Calculated properties

According to SevenNet-0 (machine-learned potential), orthorhombic NiCoScHf (space group No. 38) has a bulk modulus K of 118 GPa. According to DFT-PBEsol, TiMoAl4 (space group Amm2) has a bulk modulus K of 133 GPa. At the DFT-PBEsol level, tetragonal InZrSc (space group No. 107) shows a bulk modulus K of 85 GPa. At the DFT-PBEsol level, orthorhombic VAg3S2Se2 (space group No. 35) shows a bulk modulus K of 28 GPa. According to DFT-PBEsol, monoclinic Al2SSeTe (space group No. 8) has a bulk modulus K of 29 GPa. At the DFT-PBEsol level, monoclinic LaAcCs2S4 (space group No. 10) shows a bulk modulus K of 39 GPa. At the PET-OMAD-S (machine-learned potential) level, wurtzite-derived Mg2SbN3 shows a bulk modulus K of 119 GPa. According to PET-OMat-S (machine-learned potential), tetragonal Rh3Nb2Mg (space group No. 123) has a bulk modulus K of 158 GPa. At the DFT-PBEsol level, hexagonal ZnPtZr (space group No. 189) shows a bulk modulus K of 164 GPa. According to DFT-PBEsol, monoclinic AlAgSe2O8 (space group No. 12) has a bulk modulus K of 45 GPa. According to PET-OMat-S (machine-learned potential), tetragonal AgLa3N3 (space group No. 123) has a bulk modulus K of 103 GPa. According to SevenNet-l3i5 (machine-learned potential), monoclinic InNaRb2Br4 (space group No. 10) has a bulk modulus K of 15 GPa. At the DFT-PBEsol level, CaLaPdAu (space group F-43m) shows a bulk modulus K of 71 GPa. According to MACE-MPA-0 (machine-learned potential), rhombohedral Zr2GeC (space group No. 160) has a bulk modulus K of 141 GPa. According to PET-OMat-S (machine-learned potential), monoclinic GaZr2Si2 (space group No. 15) has a bulk modulus K of 118 GPa. According to PET-OMat-S (machine-learned potential), rhombohedral GaIn6P3As4 (space group No. 160) has a bulk modulus K of 53 GPa. According to DFT (r2SCAN), triclinic HgAgNaSiSeTe3 (space group No. 1) has a bulk modulus K of 24 GPa. At the DFT-PBEsol level, tetragonal Li2CsKS2 (space group No. 99) shows a bulk modulus K of 22 GPa. According to DFT-PBEsol, monoclinic InWO4 (space group No. 12) has a bulk modulus K of 207 GPa. At the PET-OMAD-S (machine-learned potential) level, triclinic Rb2Sb2SSe3 (space group No. 1) shows a bulk modulus K of 14 GPa. According to SevenNet-0 (machine-learned potential), cubic Cu4PdSr (space group No. 216) has a bulk modulus K of 97 GPa. At the PET-OMAD-S (machine-learned potential) level, tetragonal strontium thioaluminate (space group No. 97) shows a bulk modulus K of 39 GPa. According to DFT-PBEsol, Cu3ScIn2O6 (space group C2/m) (remark: doubtful: it relaxed to a cell whose proportions differ from the given one's by over 8%) has a bulk modulus K of 137 GPa. At the MACE-MPA-0 (machine-learned potential) level, Zr2CuAs4 (space group P-4m2) shows a bulk modulus K of 120 GPa. At the PET-OMAD-S (machine-learned potential) level, tetragonal ZrSc3 (space group No. 123) shows a bulk modulus K of 57 GPa. At the DFT (LDA) level, cubic TiAg3NaSe4 (space group No. 215) shows a bulk modulus K of 43 GPa. According to PET-OMAD-S (machine-learned potential), monoclinic GaIn2As2P (space group No. 8) has a bulk modulus K of 60 GPa. According to DFT-PBEsol, hexagonal TiZrHfN3 (space group No. 187) has a bulk modulus K of 273 GPa. At the DFT-PBEsol level, hexagonal GaCu2Ag (space group No. 187) shows a bulk modulus K of 129 GPa. At the DFT (r2SCAN) level, L12 Pd3Sn (space group Pm-3m) shows a bulk modulus K of 168 GPa. According to MACE-MPA-0 (machine-learned potential), rhombohedral AuCa2As (space group No. 160) has a bulk modulus K of 35 GPa. At the PET-OMat-S (machine-learned potential) level, PtCoNi2Si2 (space group P4mm) shows a bulk modulus K of 201 GPa.